Q: What does ωB97X-D3(BJ) give for an intermediate in the gas-phase ligand-exchange reaction NbH₂Cl₃ + BH₃ → NbH₃Cl₂ + BH₂Cl (in the singlet state, with the new bonds and those yet to be cleaved)?
A: The B-Cl distance (bond that the reaction forms) is 1.92 Å and the B-Cl Mayer bond order (bond that the reaction forms) is 0.83.